Computed values

Calculations on Mg2YSbO6 (space group R3) with DFT-PBEsol yield an electron effective mass of 0.42 electron masses.
With DFT-r2SCAN, we obtain for SrCaHf2O6 (space group P4/mmm) (in the SrPbHf2O6 lattice) an electron effective mass of 0.50 electron masses.
With DFT-r2SCAN, we obtain for Cd2Mg6S5Te3 (space group P3m1) (-0.5% equibiaxial strain in (0001)) an electron effective mass of 0.29 electron masses.
With DFT-HSE06, we obtain for α-magnesium sesquicarbide an electron effective mass of 0.44 electron masses.
With r2SCAN+D3(BJ), we obtain for C6H3I3 (space group P212121) (pressurized to 3 GPa) (remark: doubtful: two programs disagree under rVV10) an electron effective mass of 1.30 electron masses.
With v2-sregTM, we obtain for TlMgSbBr6 (space group P312) (at 0.5 GPa) an electron effective mass of 1.11 electron masses.
Calculations on CuTeAsSe (space group R3m) with DFT-r2SCAN yield an electron effective mass of 0.35 electron masses.
With GLLB-SC, we obtain for α-B (space group R-3m) (+0.8% biaxial strain in the (11-20) plane) an electron effective mass of 0.60 electron masses. Experiment gives unstrained B (β-rhombohedral, R-3m) an electron mass of 4.5 m_e.